First-principles data

r2SCAN predicts that the (10$\bar{1}$3) facet of protactinium osmium boride PaOs$_3$B [P6$_3$/mmc, No. 194] has a surface energy σ of 2.45 J m⁻². PBEsol gives the (100) facet of Sc-Co-Pd compound ScCoPd$_2$ [P4/mmm, No. 123] a surface energy σ of 2.03 J m⁻². r2SCAN gives the (113) surface of MgAu [P42/mmc] a surface energy σ of 0.95 J m⁻². r²SCAN+rVV10 predicts that GaCu$_2$BS$_4$(110) surface [I$\bar{4}$2m, No. 121] (remark: may be polar) has a surface energy σ of 0.75 J m⁻². r²SCAN+U predicts that the (010) surface of Rb3Cu2O5 [Cmcm] has a surface energy σ of 0.14 J m⁻². r2SCAN gives the (100) facet of strontium aluminum hafnium oxide Sr$_2$Al$_2$HfO$_7$ [P$\bar{4}$2$_1$m, No. 113] a surface energy σ of 1.30 J m⁻². r2SCAN gives the (110) facet of zinc titanium oxide Zn$_2$Ti$_3$O$_8$ [P$\bar{4}$, No. 81] a surface energy σ of 0.96 J m⁻². r2SCAN predicts that MgB$_2$O$_4$(110) surface [C2/c, No. 15] has a surface energy σ of 0.70 J m⁻². r2SCAN gives the (151) surface of Cu4PdO5 [Cccm] a surface energy σ of 1.06 J m⁻². r2SCAN predicts that the (011) surface of Co3NiAlSi3 [P21] (no spin) has a surface energy σ of 2.18 J m⁻². r2SCAN predicts that the (010) facet of samarium ruthenium boride SmRu$_2$B$_2$ [Fddd, No. 70] has a surface energy σ of 2.11 J m⁻². r2SCAN predicts that NbPO$_5$(001) surface [P4$_2$/m, No. 84] (remark: may be polar) has a surface energy σ of 1.26 J m⁻². r2SCAN gives the (110) facet of lithium cobalt silicide LiCo$_2$Si [Fm$\bar{3}$m, No. 225] (spin polarisation off) a surface energy σ of 2.27 J m⁻². r2SCAN predicts that AlLiGeSe$_4$(211) surface [I$\bar{4}$, No. 82] has a surface energy σ of 0.45 J m⁻². r²SCAN+rVV10 gives the (103) facet of zinc tin antimonide ZnSn$_2$Sb$_2$ [I4$_1$/amd, No. 141] a surface energy σ of 0.61 J m⁻². r2SCAN gives Ba$_3$SbI$_3$(310) surface [Pm$\bar{3}$m, No. 221] a surface energy σ of 0.30 J m⁻². r2SCAN gives the (100) facet of scandium gold silicide ScAuSi [F$\bar{4}$3m, No. 216] (remark: may be polar) a surface energy σ of 1.75 J m⁻². r2SCAN predicts that the (0001) surface of YFe3Si2 [P63/mmc] has a surface energy σ of 1.80 J m⁻². r2SCAN gives the (110) facet of Mn-Al compound MnAl$_3$ [Pm$\bar{3}$m, No. 221] a surface energy σ of 1.19 J m⁻². r2SCAN gives the (001) facet of magnesium cobalt germanide MgCo$_2$Ge$_2$ [I4/mmm, No. 139] (spin polarisation off) a surface energy σ of 0.90 J m⁻². r2SCAN predicts that the (001) facet of vanadium chromium silicide VCr$_3$Si$_8$ [P4/mmm, No. 123] has a surface energy σ of 2.46 J m⁻². r2SCAN gives the (100) facet of Zr-Nb-Mn compound ZrNb$_3$Mn$_8$ [Cm, No. 8] a surface energy σ of 2.12 J m⁻². r2SCAN gives the (12$\bar{1}$) facet of Ni-Pt compound Ni$_{13}$Pt$_2$ [P$\bar{1}$, No. 2] a surface energy σ of 1.94 J m⁻². r2SCAN gives the (10$\bar{1}$1) facet of tungsten rhenium carbide WRe$_3$C$_2$ [P$\bar{6}$m2, No. 187] a surface energy σ of 3.76 J m⁻². r2SCAN predicts that the (10$\bar{1}$1) facet of Hf-Mn-Co-Ru compound HfMn$_3$Co$_3$Ru [R$\bar{3}$m, No. 166] has a surface energy σ of 2.27 J m⁻². r²SCAN+U predicts that the (312) facet of lanthanum chromium oxide La$_6$Cr$_6$O$_{17}$ [C2, No. 5] has a surface energy σ of 1.40 J m⁻². PBEsol predicts that the (001) facet of yttrium iron germanide YFe$_2$Ge$_2$ [I4/mmm, No. 139] has a surface energy σ of 1.65 J m⁻². r2SCAN predicts that the (210) surface of Ba2BiNbO6 [Fm-3m] has a surface energy σ of 0.69 J m⁻². r2SCAN gives the (11$\bar{2}$1) facet of scandium cobalt gallium germanide Sc$_3$Co$_3$GaGe$_2$ [P$\bar{6}$2m, No. 189] a surface energy σ of 1.70 J m⁻². r2SCAN predicts that the (001) facet of strontium fluoride SrF$_2$ [Pnma, No. 62] has a surface energy σ of 0.65 J m⁻². In the lab, SrF2 (fluorite, Fm-3m) shows a surface energy of 0.26 J/m² (controlled cleavage). r²SCAN+rVV10 predicts that AgSbTe(210) surface [Pnma, No. 62] has a surface energy σ of 0.42 J m⁻². r2SCAN gives the (10$\bar{1}$1) facet of Dy-Pt-Au compound DyPtAu [P$\bar{6}$2m, No. 189] a surface energy σ of 1.24 J m⁻².